First-principles data

Q: What does ωB97M-V//ωB97X-D3(BJ) give for the gas-phase dissociative electron attachment e⁻ + SnMe3(SiH3) → SnMe2(SiH3) + CH3⁻ (remark: not checked against measurements)?
A: The 0 K thermochemical threshold energy is 2.85 eV.

Q: What does B2GP-PLYP-D3(BJ)//ωB97X-D3(BJ) give for RuBr3⁺ formation from gas-phase RuBr4 (e⁻ + RuBr4 → RuBr3⁺ + Br + 2e⁻) (remark: not checked against measurements; a ground state's spin is unsure)?
A: The 0 K thermochemical threshold energy is 11.26 eV.

Q: What does r²SCAN-D4//ωB97X-D3(BJ) give for the gas-phase ion-pair formation e⁻ + MoCl(CO)3 → MoCl(CO)2⁻ + CO⁺ + e⁻ (remark: not checked against measurements)?
A: The 0 K thermochemical threshold energy is 13.44 eV.

Q: What does r²SCAN-D4//ωB97X-D3(BJ) give for the gas-phase ion-pair formation e⁻ + c-C4H2F6 → C4H2F5⁺ (SMILES F[C]1CC(F)(F)C1(F)F) + F⁻ + e⁻ (parent molecule: 1,1,2,2,3,3-hexafluorocyclobutane) (remark: not checked against measurements)?
A: The 0 K thermochemical threshold energy is 10.54 eV.

Task: estimate the ωB97M-V//ωB97X-D3(BJ) result for the gas-phase ion-pair formation e⁻ + Et2O → CH3CH2OCH2⁺ + CH3⁻ + e⁻ (parent molecule: diethyl ether) (remark: not checked against measurements).
Answer: 0 K thermochemical threshold energy 10.36 eV

Task: estimate the PBE0-D3(BJ)//ωB97X-D3(BJ) result for the gas-phase dissociative ionization e⁻ + TaEtCl4 → TaEtCl3 + Cl⁺ + 2 e⁻ (remark: not checked against measurements).
Answer: 0 K thermochemical threshold energy 16.83 eV

Task: estimate the B2GP-PLYP-D3(BJ)//ωB97X-D3(BJ) result for the gas-phase DEA reaction RuF2(CO)4 + e⁻ → RuF(CO)4⁻ + F (remark: not checked against measurements).
Answer: 0 K thermochemical threshold energy 0.88 eV

Q: What does PBE0-D3(BJ)//ωB97X-D3(BJ) give for the gas-phase ion-pair formation e⁻ + Me2S → SMe⁻ + CH3⁺ + e⁻ (parent molecule: dimethyl sulfide) (remark: not checked against measurements)?
A: The 0 K thermochemical threshold energy is 11.34 eV.

Task: estimate the B2GP-PLYP-D3(BJ)//ωB97X-D3(BJ) result for the gas-phase DEA reaction NbH5 + e⁻ → NbH4⁻ + H (remark: not checked against measurements).
Answer: 0 K thermochemical threshold energy 0.65 eV

Q: What does B2GP-PLYP-D3(BJ)//ωB97X-D3(BJ) give for the gas-phase dissociative ionization e⁻ + Ge(SiH3)3 → Ge(SiH3)2⁺ + SiH3 + 2 e⁻ (remark: not checked against measurements)?
A: The 0 K thermochemical threshold energy is 10.11 eV.

Task: estimate the ωB97M-V//ωB97X-D3(BJ) result for neutral loss of CO on electron ionization of gaseous FeCl(CO) (products: FeCl⁺ + CO + 2 e⁻) (remark: not checked against measurements).
Answer: 0 K thermochemical threshold energy 9.37 eV

Q: What does r²SCAN-D4//ωB97X-D3(BJ) give for dissociative electron capture by gaseous Re(O)H to give ReH + O⁻ (remark: not checked against measurements; includes a large, rough spin-orbit shift; a ground state's spin is unsure)?
A: The 0 K thermochemical threshold energy is 5.36 eV.